First-principles data

[DFT (r2SCAN)] NbPdAg (I4mm), on the lattice of ZrPdAg (remark: doubtful: the average over energy may be far from the value at the Fermi level itself, and can even change the other way): electronic DOS in a window of about ±0.2 eV centered on the Fermi energy = 0.629 states/eV per atom
[DFT (r2SCAN)] Mo5C3 (I4/mcm), at 4 GPa: volume = 11.4 A^3/atom
[DFT-PBEsol] Hg2ZrSb (I-4m2, no. 119): electronic DOS in a window of about ±0.2 eV centered on the Fermi energy = 0.530 states/eV per atom, average vF = 4.287 10⁵ m/s
[BLYP+D3(BJ)] Cd6S5Se (R3m, no. 160), 2 GPa: hole eff. mass (directional harmonic avg.) = 0.385 m_0
[HSE06+D3(BJ)] CClN (I4mm, no. 107) (remark: doubtful): me* = 1.00 m_0
[DFT (LDA)] FeMnSe3 (P21/m) (remark: doubtful: it includes the strain energy of another functional's geometry): heat of formation = -0.35 eV/atom
[DFT-PBEsol] CeZnCd (P63/mmc), on the lattice of CeZnIn: electronic DOS in a window of about ±0.2 eV centered on the Fermi energy = 2.544 states/eV per atom, spin polarization near EF = 65.64 %, highest spin moment of any atom = 0.821 Bohr magnetons
[DFT (r2SCAN)] Sn2HgMgO6 (R3, no. 146): me* = 0.23 m_0
[DFT (r2SCAN)] NiZrGe (Pnma, no. 62): electronic DOS in a window of about ±0.4 eV centered on the Fermi energy = 0.429 states/eV per atom
[rMGGAC] Au3POSe3 (Cm): electronic DOS in a window of about ±0.2 eV centered on the Fermi energy = 0.024 states/eV per atom
[LAK] WNbTa2Se8 (Pmm2, no. 25) (remark: doubtful: it includes the strain energy of another functional's geometry): heat of formation = -0.75 eV/atom
[DFT (r2SCAN)] Al5Hf3 (Pmmm, no. 47): density ρ = 7.831 g/cm^3, mean nearest-neighbour distance = 2.850 Å, a-axis lattice constant = 4.033 Å, b = 4.164 Å, c-axis lattice parameter = 8.464 Å, average of the 12 shortest interatomic distances from the Al site = 2.926 Å
[HSE12] RuMn (Pm-3m, no. 221) (remark: doubtful): magnetic moment = 1.65 Bohr magnetons per atom
[DD-r²SCANH] C10H10O4S2 (P-1), at 6 GPa: theoretical minimum direct band gap = 4.874 eV
[hybrid DFT (HSE06)] CrSi2 (Fddd, no. 70), [010]–[100] shear strain: +1.12%: mean nearest-neighbour distance = 2.441 Å, distance from chromium to the closest atom in its first coordination shell = 2.441 Å, d_max from Cr to its first coordination shell = 2.517 Å
[SCAN0] Hf2TiSiO8 (P2/m): theoretical band gap = 4.81 eV